PBE run on Mo2Se2TeS, Sn_Mo (next to 2 Mo, 2 S, 3 Se and 1 Te) in a sheet, 1 in 12 finished: unit cell dimension a = 6.741 Å, cell parameter along the b axis = 7.000 Å, height difference Δz between the highest and lowest atoms = 3.778 Å, mean dopant–neighbour distance over the 8 closest atoms = 2.914 Å, relative change in area per atom = 4.095 %
PBEsol run on anti-Ruddlesden-Popper Sr4Sb2O, Bi_Sr (14-fold site), 12.5% Bi finished: unit cell dimension a = 4.910 Å, unit-cell edge length c = 17.12 Å, mean dopant–neighbour distance over the 2 closest atoms = 2.445 Å, lattice volume change on a per-atom basis = -1.073 %